Computed values

Q: What does RPBE give for carbon at the sulfur position (C(S)) in 2H-molybdenum disulfide (2H polytype, at the measured lattice, charge 0, C3v symmetry, local vibrational mode: the 2nd highest of 2)?
A: The vibrational frequency in the harmonic approximation is 598 cm⁻¹.

Task: estimate the r2SCAN+rVV10 result for the band of the rock of CH2 bonded to C and N (mixed with the rock of CH3 bonded to C; 3 modes per cell) at the reacting site after the step Si-H* + Hf(NEtMe)4 → Si-Hf(NEtMe)3* + HNEtMe on H-passivated Si(111) surface with one H bonded to each top-layer Si (1.2 nm² supercell) (remark: the product may have lower forms).
Answer: harmonic vibrational frequency (intensity-weighted average) 791 cm⁻¹ and harmonic band position after H → D exchange 585 cm⁻¹

Q: What does ωB97X-D3(BJ) give for gaseous IrOI (name: iodooxoiridium) (remark: a ground state's spin is unsure)?
A: The harmonic vibrational wavenumber (mode 1 of 3, in increasing order) is 104 cm⁻¹, the harmonic vibrational wavenumber (mode 2 of 3, in increasing order) is 235 cm⁻¹ and the harmonic vibrational wavenumber (mode 3 of 3, in increasing order) is 1043 cm⁻¹.

Task: estimate the rev-vdW-DF2 result for the band of the symmetric C-H stretch of CH3 bonded to C (3 modes per cell) at the reacting site after the step AsH2C(CH3)3(g) → AsHC(CH3)3* + H* (at two bonded surface atoms (bare Al and bare As)) on clean AlAs(110) (1.4 nm² supercell) (remark: the product may have lower forms).
Answer: harmonic vibrational frequency (intensity-weighted average) 2903 cm⁻¹

Task: estimate the rev-vdW-DF2 result for the band of the antisymmetric Mo-N stretch of NH2 bonded to two Mo (one mode per cell) at the reacting site after the step NH3 → NH2* + H* (NH3 dissociates at a bond to H) on clean (110) surface of molybdenum (1.1 nm² supercell) (remark: such values missed their lab check in r2SCAN+rVV10; the product may have lower forms).
Answer: vibrational frequency in the harmonic approximation 336 cm⁻¹

Q: What does r2SCAN+rVV10 give for the band of the O-H stretch of OH bonded to two Hf (the lower in wavenumber of 2 such; one mode per cell) at the reacting site after the step O-HfCl3* + H2O → O-HfCl2(OH)* + HCl (earlier: HfCl4 binds at O-H and loses Cl as HCl) on hydroxylated m-HfO2(-111) with 2.3 terminal and 2.3 bridging OH groups per nm² (1.3 nm² supercell) (remark: such values missed their lab check in r2SCAN+rVV10; the product may have lower forms)?
A: The vibrational frequency in the harmonic approximation is 3730 cm⁻¹, the anharmonic frequency (Morse estimate) is 3542 cm⁻¹ and the harmonic band position after H → D exchange is 2713 cm⁻¹.

Q: What does HSE06 at r2SCAN's lattice give for a defect pair of carbon at the silicon position and oxygen at the nitrogen position (C(Si)–O(N)) in beta-silicon nitride (space group P6_3/m) (charge +1, Cs symmetry, local vibrational mode: the highest of 3, mainly a stretch of N-C)?
A: The vibrational frequency in the harmonic approximation is 1317 cm⁻¹.

Q: What does rev-vdW-DF2 give for the band of the bend of OH bonded to Si (mixed with the Si-O stretch of OH bonded to Si; motion of the slab's own bonds; the higher in wavenumber of 2 such; one mode per cell) at the reacting site after the step O-HfCl3* + H2O → O-HfCl2(OH)* + HCl (earlier: HfCl4 binds at O-H and loses Cl as HCl) on α-cristobalite SiO2(101) with a single-silanol density of 4.9 nm⁻² (1.6 nm² supercell) (remark: such values missed their lab check in r2SCAN+rVV10; the product may have lower forms)?
A: The vibrational frequency in the harmonic approximation is 978 cm⁻¹.